Simulation summary

FePtNi (No. 156), +1.6% biaxial strain in the (11-20) plane, other dimensions held
functional: DFT (PBEsol)
mean distance to the nearest neighbour: 2.532 Å
shortest distance from Ni to its first shell of neighbours: 2.478 Å
longest distance from Ni to its first shell of neighbours: 2.708 Å

La2CrO6 (No. 121), on the lattice of La2MoO6
functional: DFT (PBEsol)
remark: doubtful
mean distance to the nearest neighbour: 2.000 Å
mean distance from the Cr site to its 4 nearest neighbours: 1.652 Å

In7NP3As3 (No. 44), +1.5% biaxial strain in the (001) plane, other dimensions held
functional: DFT (PBEsol)
mean distance to the nearest neighbour: 2.531 Å
shortest distance from As to its first shell of neighbours: 2.622 Å
longest distance from As to its first shell of neighbours: 2.632 Å

FeCo3Ni2 (P3m1), on the lattice of FeCo3Pd2
functional: DFT (PBEsol)
mean distance to the nearest neighbour: 2.537 Å
mean distance from the Ni site to its 12 nearest neighbours: 2.582 Å

MoGeSi (I4mm), +1.5% uniaxial strain along [001], other dimensions held
functional: DFT (PBEsol)
mean distance to the nearest neighbour: 2.633 Å
shortest distance from Mo to its first shell of neighbours: 2.626 Å
longest distance from Mo to its first shell of neighbours: 2.790 Å

NbSnSSe3, sheet
functional: DFT (PBE)
mean distance to the nearest neighbour: 2.556 Å
height between the outermost atoms: 3.203 Å
lattice constant a: 3.694 Å
lattice constant b: 6.732 Å
mean distance from the Nb site to its 6 nearest neighbours: 2.608 Å

ZrS2, sheet, +1.5% uniaxial strain along a shortest lattice vector
functional: DFT (PBE)
mean distance to the nearest neighbour: 2.570 Å
height between the outermost atoms: 2.878 Å
shortest distance from Zr to its first shell of neighbours: 2.570 Å
longest distance from Zr to its first shell of neighbours: 2.583 Å
transverse strain in the plane: -0.295 %

hcp Hf (P63/mmc)
functional: r2SCAN meta-GGA
remark: doubtful
mean distance to the nearest neighbour: 3.119 Å
mean distance from the Hf site to its 12 nearest neighbours: 3.157 Å

CsRbGeBrI5 (No. 44), on the lattice of CsRbSnBrI5
functional: DFT (PBEsol)
mean distance to the nearest neighbour: 2.983 Å
mean distance from the Ge site to its 6 nearest neighbours: 2.721 Å

GeSi3O8 (C2/m), +2% uniaxial strain along [001], other dimensions held
functional: DFT (PBEsol)
mean distance to the nearest neighbour: 1.789 Å
shortest distance from Ge to its first shell of neighbours: 1.872 Å
longest distance from Ge to its first shell of neighbours: 1.928 Å

MgSnGe2O7 (No. 5), on the lattice of CdSnGe2O7
functional: r2SCAN meta-GGA
mean distance to the nearest neighbour: 1.825 Å
mean distance from the Mg site to its 4 nearest neighbours: 2.137 Å

Zr6NiZn (Pm-3), +1.6% uniaxial strain along [111], other dimensions held
functional: DFT (PBEsol)
mean distance to the nearest neighbour: 2.746 Å
shortest distance from Zn to its first shell of neighbours: 3.014 Å
longest distance from Zn to its first shell of neighbours: 3.043 Å

CdCoBr4, sheet, -1% biaxial strain in its plane
functional: DFT (PBE)
mean distance to the nearest neighbour: 2.645 Å
height between the outermost atoms: 3.076 Å
shortest distance from Cd to its first shell of neighbours: 2.782 Å
longest distance from Cd to its first shell of neighbours: 2.787 Å

BiSb3Se2Te4, sheet, +1% biaxial strain in its plane
functional: DFT (PBE)
mean distance to the nearest neighbour: 3.008 Å
height between the outermost atoms: 7.098 Å
shortest distance from Se to its first shell of neighbours: 3.025 Å
longest distance from Se to its first shell of neighbours: 3.130 Å

hexagonal InN, +2.4% shear strain between [0001] and [1-100]
functional: DFT (PBEsol)
mean distance to the nearest neighbour: 2.155 Å
shortest distance from In to its first shell of neighbours: 2.155 Å
longest distance from In to its first shell of neighbours: 2.166 Å

ordered CoSi0.25Ge0.75 (No. 6), on the lattice of Pt4SiGe3
functional: DFT (PBEsol)
mean distance to the nearest neighbour: 2.434 Å
mean distance from the Co site to its 10 nearest neighbours: 2.737 Å

alpha-LiAlO2, +2% biaxial strain in the (0001) plane, other dimensions held
functional: DFT (PBE)
mean distance to the nearest neighbour: 2.002 Å
shortest distance from Al to its first shell of neighbours: 1.951 Å
longest distance from Al to its first shell of neighbours: 1.951 Å

Ni3Sn2Sb2 (C2/m), +2% biaxial strain in the (001) plane, other dimensions held
functional: DFT (PBE)
mean distance to the nearest neighbour: 2.635 Å
shortest distance from Sn to its first shell of neighbours: 2.683 Å
longest distance from Sn to its first shell of neighbours: 3.032 Å

SiC (No. 44), -4.5% biaxial strain in the (001) plane, other dimensions held
functional: DFT (PBE)
mean distance to the nearest neighbour: 1.719 Å
shortest distance from C to its first shell of neighbours: 1.557 Å
longest distance from C to its first shell of neighbours: 1.573 Å

NaY2Zn8In (No. 25), +1.6% uniaxial strain along [001], other dimensions held
functional: DFT (PBE)
mean distance to the nearest neighbour: 2.757 Å
shortest distance from Zn to its first shell of neighbours: 2.590 Å
longest distance from Zn to its first shell of neighbours: 3.279 Å

VWGe2Si2 (No. 123), +2% biaxial strain in the (001) plane, other dimensions held
functional: r2SCAN meta-GGA
mean distance to the nearest neighbour: 2.574 Å
shortest distance from Ge to its first shell of neighbours: 2.606 Å
longest distance from Ge to its first shell of neighbours: 2.749 Å

PdGe (No. 62), on the lattice of NiGe
functional: DFT (PBEsol)
mean distance to the nearest neighbour: 2.387 Å
mean distance from the Pd site to its 10 nearest neighbours: 2.549 Å

CrPCl, sheet, +3% uniaxial strain in its plane, at right angles to a shortest lattice vector
functional: DFT (PBEsol)
mean distance to the nearest neighbour: 2.336 Å
height between the outermost atoms: 2.540 Å
shortest distance from P to its first shell of neighbours: 2.246 Å
longest distance from P to its first shell of neighbours: 2.262 Å
transverse strain in the plane: -0.836 %

B2NAs (No. 187), on the lattice of B2NP
functional: r²SCAN+rVV10
mean distance to the nearest neighbour: 1.680 Å
mean distance from the As site to its 3 nearest neighbours: 1.680 Å

orthorhombic TiNiSi, -1.5% biaxial strain in the (010) plane, other dimensions held
functional: DFT (PBEsol)
mean distance to the nearest neighbour: 2.357 Å
shortest distance from Si to its first shell of neighbours: 2.266 Å
longest distance from Si to its first shell of neighbours: 2.590 Å

PbZnSe2 (No. 166), on the lattice of PbZnS2
functional: DFT (PBEsol)
mean distance to the nearest neighbour: 2.657 Å
mean distance from the Se site to its 3 nearest neighbours: 2.573 Å

Ge8SiC (No. 44), +2.25% shear strain between [100] and [010]
functional: DFT (PBE)
mean distance to the nearest neighbour: 2.360 Å
shortest distance from C to its first shell of neighbours: 2.205 Å
longest distance from C to its first shell of neighbours: 2.205 Å

InGa5N6 (No. 8), +3% uniaxial strain along [100], other dimensions held
functional: DFT (PBEsol)
mean distance to the nearest neighbour: 1.976 Å
shortest distance from Ga to its first shell of neighbours: 1.943 Å
longest distance from Ga to its first shell of neighbours: 2.023 Å

VZn2Ge (P4/mmm), on the lattice of HfZn2Ge
functional: DFT (PBEsol)
mean distance to the nearest neighbour: 2.763 Å
mean distance from the V site to its 12 nearest neighbours: 2.819 Å

WS2, sheet, +1% biaxial strain in its plane
functional: DFT (PBEsol)
mean distance to the nearest neighbour: 2.412 Å
height between the outermost atoms: 3.461 Å
shortest distance from W to its first shell of neighbours: 2.388 Å
longest distance from W to its first shell of neighbours: 2.766 Å

K2SeBr6 (Fm-3m), +1% biaxial strain in the (001) plane, other dimensions held
functional: DFT (PBEsol)
mean distance to the nearest neighbour: 2.815 Å
shortest distance from Se to its first shell of neighbours: 2.567 Å
longest distance from Se to its first shell of neighbours: 2.569 Å

ordered Sn0.5Ge0.5Te, sheet, +2% biaxial strain in its plane
functional: DFT (PBEsol)
mean distance to the nearest neighbour: 2.786 Å
height between the outermost atoms: 2.991 Å
shortest distance from Te to its first shell of neighbours: 2.713 Å
longest distance from Te to its first shell of neighbours: 3.270 Å